[r2SCAN] Ca2Ga3Al, film with its surfaces parallel to the (010) planes, about 9 Å thick, orientation given in the ordered crystal's axes, with zinc in place of the outermost aluminum: work function = 3.72 eV